{"formula": "elementary step CH3C(CH3)N* + * → CH3C(CH2)N* + H* on θ-CuAl2(001) with Al termination", "xc": "r2SCAN+rVV10//rev-vdW-DF2", "remark": "the same calculation in rev-vdW-DF2 missed its lab check", "energy barrier for the surface reaction from the adsorbed initial state [eV]": 1.07}
{"formula": "the reaction Ir(acac)3* → Ir(CH3C(O)CC(CH3)O)(acac)2* + H* on Ir(111) precovered with 1.9 acac per nm²", "case": "1.61 nm² cell, acac: acetylacetonate", "xc": "RPBE//rev-vdW-DF2", "remark": "the barrier may be too high, as the path starts above the reactants' lowest state; the reactant is unbound in this method, so this means little", "energy barrier for the surface reaction from the adsorbed initial state [eV]": 4.11}
{"formula": "reaction CoCp(CO)2* → Co(cyclo[CCHCHCHCH])(CO)2* + H* on Si-terminated CoSi2(111) precovered with 16.1 Si per nm²", "case": "in-plane cell area 1.49 nm²", "xc": "r2SCAN+rVV10//rev-vdW-DF2", "remark": "the same calculation in rev-vdW-DF2 missed its lab check on clean surfaces' barriers; the barrier may be too high, as the path starts above the reactants' lowest state; the barrier may be too low, as DFT didn't follow the whole path", "energy barrier for the surface reaction from the adsorbed initial state [eV]": 1.03, "transition-state energy referenced to the vapour-phase reactant [eV]": -0.08}
{"formula": "decomposition of surface-bound CNH to surface-bound CN and hydrogen adatom on Mo(110)", "xc": "optB88-vdW//rev-vdW-DF2", "remark": "the same calculation in rev-vdW-DF2 missed its lab check", "energy barrier for the surface reaction from the adsorbed initial state [eV]": 0.97}
{"formula": "COOH(ads) → CO(ads) + OH(ads) on Ru(10-11)", "xc": "optB88-vdW//rev-vdW-DF2", "remark": "the same calculation in rev-vdW-DF2 missed its lab check", "energy barrier for the surface reaction from the adsorbed initial state [eV]": 0.47}
{"formula": "elementary step Ti(C2H5)(CH3)Cl2* → Ti(CH3)Cl2* + C2H5* on Al-terminated γ-phase TiAl(110)", "xc": "r2SCAN+rVV10//rev-vdW-DF2", "remark": "the same calculation in rev-vdW-DF2 missed its lab check; the energy of spin polarization is rev-vdW-DF2's; the slab's lower magnetic state isn't used", "energy barrier for the surface reaction from the adsorbed initial state [eV]": 0.75}
{"formula": "splitting of chemisorbed CH3CH2CHC into adsorbed CH3CHCHC and a hydrogen adatom on Si-terminated NbSi2(10-12)", "xc": "optB88-vdW//rev-vdW-DF2", "remark": "the same calculation in rev-vdW-DF2 missed its lab check", "energy barrier for the surface reaction from the adsorbed initial state [eV]": 1.06}
{"formula": "SiH2CH3* → CH3* + SiH2* on Ni-terminated δ-Ni2Si(100) (lattice parameters b < a < c)", "xc": "optB88-vdW//rev-vdW-DF2", "remark": "the same calculation in rev-vdW-DF2 missed its lab check", "energy barrier for the surface reaction from the adsorbed initial state [eV]": 1.07}
{"formula": "SiHCl* ⟶ SiCl* + H* at the Si-terminated (011) facet of IrSi (lattice constants b < a < c)", "xc": "optB88-vdW//rev-vdW-DF2", "remark": "the same calculation in rev-vdW-DF2 missed its lab check; the saddle has no imaginary mode on a rigid slab", "energy barrier for the surface reaction from the adsorbed initial state [eV]": 0.35}
{"formula": "SiHF3(ads) → SiHF2(ads) + F(ads) on Si-terminated tetragonal WSi2(112)", "xc": "optB88-vdW//rev-vdW-DF2", "remark": "the same calculation in rev-vdW-DF2 missed its lab check", "energy barrier for the surface reaction from the adsorbed initial state [eV]": 0.83, "transition-state energy referenced to the vapour-phase reactant [eV]": 0.54}
{"formula": "dissociation of adsorbed RhCl(PF3)2 to adsorbed RhCl(PF3) and PF3 on the Rh(111) surface with NH preadsorbed at a coverage of 3.8 nm⁻²", "case": "in-plane cell area 1.57 nm²", "xc": "RPBE//rev-vdW-DF2", "remark": "it may split as it lands", "energy barrier for the surface reaction from the adsorbed initial state [eV]": 0.33}
{"formula": "reaction Ta((CH3)3CN)(N(CH3)2)2* → Ta(N(CH3)2)2* + (CH3)3CN* on Si-terminated TaSi2(10-12)", "xc": "optB88-vdW//rev-vdW-DF2", "remark": "the same calculation in rev-vdW-DF2 missed its lab check", "energy barrier for the surface reaction from the adsorbed initial state [eV]": 1.38}